First-principles data

Within rev-vdW-DF2, MnPTe3 in C2/m is found to have a density of 5.802 g/cm^3, an average nearest-neighbour interatomic distance of 2.551 Å, a lattice parameter along the a axis of 6.788 Å, a cell parameter along the b axis of 11.70 Å, a c lattice constant of 7.125 Å and a conventional-cell β of 108.4 deg.

boron nitride in Fmm2 (+3% isotropic strain within the (010) plane) was studied in HSE03, where its theoretical band gap Eg equals 4.23 eV. Experimentally, unstrained BN (hexagonal, P63/mmc) has a band gap of 6.0 eV (direct).

Ba2ZrTiO6 in P4/mmm ([110] axis strained uniaxially by -0.8%) was studied in GGA-PBEsol, where its average volume per atom equals 13.6 Å^3/atom.

KMgSb in P4/nmm (lattice fixed to that of KMgBi) was studied in RPBE, where its B0 equals 13 GPa.

LiBiTeO6 in Imma was studied in GGA-PBEsol, where its average volume per atom equals 15.5 Å^3/atom.

NaLiMn2O4 in P2 (-1% uniaxial strain along [001]) was studied in SevenNet-0+D3(BJ) (machine-learned potential), where its average volume per atom equals 10.3 Å^3/atom.

MoNbN2 in P-6m2 ([0001] axis strained uniaxially by -0.8%) was studied in GGA-PBE, where its theoretical band gap Eg equals 0.00 eV.

TiGeO4 in P-421m (-0.75% isotropic strain within the (001) plane) was studied in revTPSS, where its theoretical minimum direct band gap equals 1.638 eV.